Calculated properties

Within GGA-PBEsol, GaAl<sub>2</sub>Sb<sub>3</sub> in P3m1, #156 is found to have an elastic stiffness constant C<sub>33</sub> of 113.5 GPa, an elastic stiffness constant C<sub>44</sub> of 23.53 GPa, a Poisson's ratio from the Hill-averaged bulk and shear moduli of 0.269, an empirical Vickers hardness estimate of 4.439 GPa, a longitudinal wave velocity of the polycrystalline aggregate of 4.459 km s⁻¹ and a shear sound speed (polycrystalline) of 2.506 km s⁻¹.
Pb<sub>3</sub>WO<sub>6</sub> in Fm-3m, #225 was studied in r²SCAN, where its unit-cell parameter a equals 8.607 Å, its theoretical density equals 9.390 g/cm³, its avg. NN distance r<sub>NN</sub> equals 2.191 Å, its shortest Pb–neighbor distance in the first coordination shell equals 2.386 Å and its distance from Pb to its farthest first-shell neighbor equals 3.052 Å.
Al<sub>3</sub>GaSe<sub>6</sub> in Cm, #8 (biaxial ε<sub>∥</sub> = -1.5%, (001) plane) was studied in MGGAC, where its m<sub>h</sub>* (harmonic average over directions) equals 0.598 m₀.
Ac<sub>2</sub>SeTeBr<sub>2</sub> in P-3m1, #164 was studied in TASK, where its m<sub>h</sub>* (harmonic average over directions) equals 0.428 m₀.